First-principles data

crystal	space group	system	method	remark	result
YCoHfN3	Pnma	-	DFT-r2SCAN	-	formation energy -1.23 eV/atom
CoNiCu	P-3m1	-	DFT-PBEsol	the magnetic order is undecided	total magnetic moment per atom 0.71 Bohr magnetons per atom
CsK2LiGe3Si	Pnma	-	DFT-r2SCAN	-	cell volume per atom 31.1 A^3/atom
Re3Fe4Pd	P-6m2	-	DFT-r2SCAN	-	formation energy 0.19 eV/atom
LaTh2Sb3Te	Cc	(111) surface	r2SCAN+rVV10	-	E_surf 1.04 J/m^2
BiPtTiO6	Pna21	-	r2SCAN+rVV10	-	formation energy -1.71 eV/atom
Cu5NbO4	P2/c	-	DFT-r2SCAN	-	calculated E_g 0.00 eV
Ba3Tc2O7	I4/mmm	-	DFT-r2SCAN	-	cell volume per atom 14.5 A^3/atom